## Ni3Mo2O11Te (C2/m), (001) slab, outermost layer 2 O, subsurface O
r2SCAN+U results
surface energy: 0.64 J/m²

## GaN, As–Be defect pair (As_N–Be_Ga)
hybrid DFT (HSE06) results
remark: As_N–Be_Ga can rearrange into a lower defect
transition level above valence band (+2/+1): 0.30 eV
transition level below conduction band (+2/+1): 2.90 eV
transition level above valence band (+1/0): 0.75 eV
transition level below conduction band (+1/0): 2.45 eV
transition level above valence band (0/-1): 1.39 eV
transition level below conduction band (0/-1): 1.81 eV

## Li2Pt(IO3)6 (P3), Zn on Li's site, site 1a at 0 0 0, in equilibrium with the phases into which the crystal would decompose
r2SCAN with HSE06 band edges results
formation energy with Fermi level in mid gap: 0.43 eV

## (NbxTi1−x)2AlC (x = 0.25) (P63/mmc), statistically disordered mixed crystal
DFT (r2SCAN) results
mean nearest neighbour distances (Nb–C): 2.16 Å
mean nearest neighbour distances (Ti–C): 2.11 Å